compound; space group; system; method; remark; result
hexagonal Ag2 Au3 In3; P63/mcm; Cd_Ag, 1 in 8; BEEF-vdW; doubtful: it includes the strain energy of another functional's geometry; substitution energy -0.1 eV
ThCr2Si2-type SrCo2Si2; -; (100) surface, 7.8 Å film; mBEEF; -; work function 3.9 eV
orthorhombic Ca1 O6 Pb1 Sn2; Amm2; O_i^{0}, 30-atom cell; HSE; -; "computed widest gap near the Fermi level 2.407 eV; computed gap between filled and empty levels 2.407 eV"
RbTe; Pbam; -; HSE; -; "computed widest gap near the Fermi level 1.714 eV; computed gap between filled and empty levels 1.714 eV"